{"formula": "amorphous InGaZnO4 of low density (4.75 g/cm³)", "case": "O atom (bonded to 1 In and 2 Ga; 2.97 Å from the defect) at an O vacancy holding one H (charge -1; as H on metal; the missing O was bonded to 3 In; nearest metals In at 2.0 Å, In at 2.2 Å, In at 2.3 Å, Ga at 3.2 Å and Zn at 3.6 Å)", "xc": "HSE06 on r2SCAN geometries", "remark": "such values missed their lab check; a learned potential made the glass; it may ionize in a larger cell; metals trap two of the electrons, and in HSE06 such forms are almost never as stable as charge +1", "¹⁷O quadrupolar coupling constant C_Q [MHz]": 6.70}